HSE03 predicts that a (010) slab of Ru2LaB2 in Fddd (9.1-Å-thick slab) has an E_vac − E_F of 3.93 eV.
HSE12 gives a (11-20) slab of Y2CN2O2 in P-3m1 (5.5-Å-thick slab) a computed direct gap E_g,dir of 4.054 eV.